Simulation summary

r2SCAN meta-GGA run on Ca2AuO2Br (space group R-3m), -3% biaxial strain in the (0001) plane finished: atomic volume = 19.0 Å^3/atom
DFT-LDA run on Mg2ScGe (space group P4/mmm) finished: atomic volume = 18.6 Å^3/atom
DFT (PBEsol) run on CaMgGe3 (space group Pmn21) finished: atomic volume = 24.3 Å^3/atom
DFT (PBEsol) run on Pb4Bi2O (space group I4/mmm) finished: atomic volume = 28.5 Å^3/atom
DFT (PBEsol) run on MgCdPb2As4 (space group I-4) finished: atomic volume = 29.2 Å^3/atom
r2SCAN+SOC run on ZrRhPdAu (space group Pmmm), +1.6% uniaxial strain along [010] finished: atomic volume = 16.3 Å^3/atom
optB88-vdW run on ordered Hf0.5Zr0.5Br4 (space group P2) finished: atomic volume = 32.0 Å^3/atom
DFT (PBEsol) run on ordered Ba0.75Ca0.25O (space group Pm-3m) finished: atomic volume = 19.5 Å^3/atom
r2SCAN meta-GGA run on BaSrAg2Sb2 (space group P-3m1) finished: atomic volume = 30.2 Å^3/atom
vdW-DF-cx run on CuNiCrS4 (space group I222) finished: atomic volume = 18.1 Å^3/atom
EAM (force field) run on Cr3Si-type Mo3Al finished: atomic volume = 16.5 Å^3/atom
DFT-LDA run on LaCuGa2Al (space group I-4m2) finished: atomic volume = 18.2 Å^3/atom
r2SCAN meta-GGA run on W2Al (space group I4/mcm) finished: atomic volume = 15.3 Å^3/atom
HISS run on ordered Zr0.5Ti0.5Ni3 (space group Cmmm) finished: atomic volume = 12.0 Å^3/atom
HISS run on Sr2BaAl (space group P4mm) finished: atomic volume = 46.0 Å^3/atom
GFN1-xTB (tight binding) run on GaP3 (space group R-3m) finished: atomic volume = 17.7 Å^3/atom
DFT (PBEsol) run on HfTiSi2O8 (space group I-4m2) finished: atomic volume = 10.2 Å^3/atom
r2SCAN+D3(BJ) run on AcAgOSe (space group P4/nmm), +0.5% biaxial strain in the (110) plane finished: atomic volume = 21.1 Å^3/atom
SCAN0 run on Ba2LaBiO6 (space group R-3) finished: atomic volume = 16.7 Å^3/atom
DFT (PBEsol) run on BiCuSeO (space group P4/nmm), +0.75% biaxial strain in the (001) plane finished: atomic volume = 16.9 Å^3/atom
HSE06 hybrid DFT run on InGeGaSe3 (space group Fmm2) finished: atomic volume = 23.1 Å^3/atom
HSE06 hybrid DFT run on Ga4Ge2TeSe (space group I-4) finished: atomic volume = 25.4 Å^3/atom
vdW-DF2 run on WNi3 (space group I4/mmm) finished: atomic volume = 12.8 Å^3/atom
r2SCAN meta-GGA run on TaTi2N3 (space group P63mc) finished: atomic volume = 12.4 Å^3/atom